Task: estimate the HSE06 on r2SCAN geometries result for an H atom (neighbours In at 1.92 Å (which has 5 O), In at 2.04 Å (5 O); nearest O at 2.55 and 2.70 Å) at interstitial H (charge -1; as H on metal; nearest metals In at 1.9 Å, In at 2.0 Å, Zn at 2.8 Å, In at 2.9 Å and Zn at 3.1 Å) in a-InZnO (In:Zn = 1:2) (remark: such values missed their lab check, which had only other elements; a learned potential made the glass; usually not the lowest form at this charge; the sign means little, as η is near 1).
Answer: ²H C_Q -0.030 MHz and asymmetry parameter of the nuclear quadrupole interaction 0.92